ZnInGaO4 (space group R3m), In-site Ti; DD-RSH-CAM (remark: this method missed its lab check on levels); luminescence band width at 300 K for capture of a hole by the defect with charge 0 0.73 eV
wurtzite GaN (space group P6_3mc), N-site C; DD-RSH-CAM (remark: this method missed its lab check on levels); spectral width of the emission at T = 300 K (e⁻ capture, initial q = 0) 0.51 eV
B4 ZnO, Ar interstitial defect; DD-RSH-CAM (remark: a lower state may be missing; the carriers may be the host's own; this method missed its lab check on levels); spectral width of the emission at T = 300 K (e⁻ capture, initial q = +1) 0.69 eV
alpha-quartz SiO2 (space group P3_221), Si-site Zn; HSE06 hybrid DFT; spectral width of the emission at T = 300 K (e⁻ capture, initial q = -1) 0.74 eV
α-Ga2O3 (space group R-3c), Cu on Ga's site; DD-RSH-CAM (remark: this method missed its lab check on levels); spectral width of the emission at T = 300 K (e⁻ capture, initial q = 0) 0.77 eV
4H-SiC, Si-site vanadium, on the 2a site with 4 C neighbours at a mean 1.88 Å; DD-RSH-CAM (remark: this method missed its lab check on levels); luminescence band width at 300 K for capture of a hole by the defect with charge -1 0.47 eV
Si2ON2 (space group Cmc21), interstitial W; HSE06 hybrid DFT (remark: a lower state may be missing; a charge may not be stable; this method missed its lab check on levels); spectral width of the emission at T = 300 K (e⁻ capture, initial q = +1) 0.73 eV
Al7BN8 (space group Cm), B-site Ru, an ordered alloy; HSE06 hybrid DFT; luminescence band width at 300 K for capture of a hole by the defect with charge -1 0.60 eV
cubic Y2O3 (space group Ia-3), W on Y's site, on the 8a site with 6 O neighbours at a mean 2.28 Å; DD-RSH-CAM; luminescence band width at 300 K for capture of a hole by the defect with charge +2 0.77 eV
ordered Hf0.5Zr0.5O2 (space group P-1), Hf-site Ta, an ordered alloy; HSE06 hybrid DFT (remark: this method missed its lab check on levels); luminescence band width at 300 K for capture of a hole by the defect with charge 0 0.65 eV
alpha-Al2O3 (space group R-3c), O-site B; DD-RSH-CAM; spectral width of the emission at T = 300 K (e⁻ capture, initial q = +3) 1.00 eV
alpha-GeSe (space group Pnma), Ga on Ge's site; HSE06 hybrid DFT (remark: a charge may not be stable; not checked against measurements); spectral width of the emission at T = 300 K (e⁻ capture, initial q = 0) 0.34 eV
ferroelectric LiNbO3, Nb-site Mo; HSE06 hybrid DFT (remark: a charge may not be stable); luminescence band width at 300 K for capture of a hole by the defect with charge 0 0.78 eV
ScAl7N8 (space group Cm), P on N's site, an ordered alloy, on the 2a site with 4 Al neighbours at a mean 1.94 Å; HSE06 hybrid DFT; spectral width of the emission at T = 300 K (e⁻ capture, initial q = +1) 0.60 eV
2H-WSe2 (space group P6_3/mmc), W-site B; DD-RSH-CAM (remark: this method missed its lab check on levels); spectral width of the emission at T = 300 K (e⁻ capture, initial q = 0) 0.17 eV
zincblende GaSb, Ni interstitial defect; HSE06 hybrid DFT (remark: an unsure finite-size correction; a lower state may be missing; this method missed its lab check on levels); spectral width of the emission at T = 300 K (e⁻ capture, initial q = +1) 0.20 eV
α-quartz GeO2, Ge-site B; HSE06 hybrid DFT (remark: not checked against measurements); spectral width of the emission at T = 300 K (e⁻ capture, initial q = 0) 0.91 eV
GaAl7N8 (space group Cm), Na on Al's site, an ordered alloy, on the 2a site with 4 N neighbours at a mean 1.90 Å; HSE06 hybrid DFT (remark: a lower state may be missing); spectral width of the emission at T = 300 K (e⁻ capture, initial q = -1) 0.59 eV
B4C (space group Cm), Fe interstitial defect; DD-RSH-CAM (remark: a lower state may be missing; this method missed its lab check on levels); luminescence band width at 300 K for capture of a hole by the defect with charge 0 0.45 eV
tungstenite (WS2) (space group P6_3/mmc), W-site Ca; DD-RSH-CAM; luminescence band width at 300 K for capture of a hole by the defect with charge -2 0.18 eV
1T-HfS2 (space group P-3m1), interstitial W; HSE06 hybrid DFT (remark: a lower state may be missing; a less sure level; this method missed its lab check on levels); spectral width of the emission at T = 300 K (e⁻ capture, initial q = +3) 0.34 eV
rhombohedral BaTiO3, Ba-site C; DD-RSH-CAM (remark: not converged with the cell's size); luminescence band width at 300 K for capture of a hole by the defect with charge +1 0.77 eV
rhombohedral AlF3, W interstitial defect; HSE06 hybrid DFT (remark: a lower state may be missing; this method missed its lab check on levels); spectral width of the emission at T = 300 K (e⁻ capture, initial q = +3) 1.06 eV
B-Ta2O5, Ta-site Pt; DD-RSH-CAM; spectral width of the emission at T = 300 K (e⁻ capture, initial q = 0) 0.74 eV